Computed values

PBE0 gives SrScAgTe$_{3}$ [Cmcm] a computed electronic band gap of 1.7 eV.
r²SCAN+rVV10 predicts that Ca$_{3}$Sn$_{5}$GeP$_{6}$ [Cm] has a R at 589 nm of 43.17 %, a refractive index at a wavelength of 589 nm of 4.333, an extinction coefficient k at 589 nm of 1.435, a refractive index at a wavelength of 193 nm of 0.641 and an extinction coefficient k at 193 nm of 2.186.
PBEsol predicts that the (110) facet of CrIrAl$_{2}$ [Fm$\bar{3}$m] (d$_{slab}$ = 4.2 Å) has a WF of 4.7 eV.
SCAN+rVV10 gives $\mathrm{Bi_{Te}}$ (site 2 of 5) in Ga$_{3}$AlSeTe$_{5}$ [Cm] (sublattice concentration 1/15) (remark: doubtful) a total magnetic moment per cell of 0.205 μ_B and a maximum local spin moment of 0.034 μ_B.
HISS gives the (100) surface of Cs2MnF2Cl4 [I4/mmm] (3.4 Å film) a net magnetization of 0.3 μB per atom.
LDA gives a neutral As interstitial in InGa5As5Sb [Pm] (24-atom cell, from the pure elements) (remark: doubtful: it includes the strain energy of another functional's geometry) a formation energy E$_{f}$ of 2.5 eV.
PBEsol gives the (100) facet of Pd$_{5}$Te [Cmmm] (d$_{slab}$ = 8.1 Å) a DOS within ~0.2 eV of E$_{F}$ of 0.932 states/eV per atom.
HSE06 predicts that a (001)-oriented film of Fe$_{4}$Al$_{3}$ (approximately 10 Å thick, {100} in cubic notation) (remark: doubtful) has a WF of 3.6 eV.
PBEsol+DMFT gives MnNi$_{2}$Zn [Fm$\bar{3}$m] a largest local d moment surviving at long times in the paramagnet of 3.444 μ_B and a maximum short-time (τ = 0) d-shell moment of 3.603 μ_B.
PBEsol gives Sn$_{6}$SiO$_{8}$ [F$\bar{4}$3m] an isotropic shear modulus μ (Hill approximation) of 21.33 GPa, a Hill-averaged Young's modulus of 54.89 GPa, an elastic stiffness constant C$_{11}$ of 61.71 GPa and an elastic stiffness constant C$_{12}$ of 33.42 GPa.
HSEsol gives VCr$_{2}$Mn [I4/mmm] a DOS within ~0.4 eV of E$_{F}$ of 0.331 states/eV per atom.
HSE06 predicts that a Sn-for-Ru substitution in ordered RuCl2.5I0.5 [Amm2, #38] (1-in-8 replacement) (remark: doubtful: a missing or small moment may come from starting with too little spin, or none) has a DOS within ~0.4 eV of E$_{F}$ of 0.429 states/eV per atom.
PBEsol gives Ba$_{3}$NiO$_{4}$ [R$\bar{3}$c] a maximum local spin moment of 1.244 μ_B.
PBEsol gives $\mathrm{Pb_{Nb}}$ in NbPt$_{2}$ [Immm] (sublattice concentration 1/9) a DOS within ~0.4 eV of E$_{F}$ of 0.598 states/eV per atom.
HSE06 predicts that $\mathrm{Ni_{Co}}^{0}$ in Rb$_{2}$CoNi$_{2}$S$_{4}$ [Fmmm] (relative to the pure elements, supercell of 36 atoms) (remark: doubtful: it includes the strain energy of another functional's geometry) has a formation energy E$_{f}$ of -0.2 eV.
optB86b-vdW gives Y$_{2}$Sc$_{4}$InGaC$_{2}$ [I4/mmm] a formation energy per atom of -0.7 eV atom⁻¹.